Formula	Space group	System	Theory	Al surface-atom displacement along the outward normal, referenced to the slab center [angstrom]
orthorhombic Cr4AlB6(010) surface	Cmmm	terminated by a half layer of Al, with Cr beneath	r²SCAN	-0.05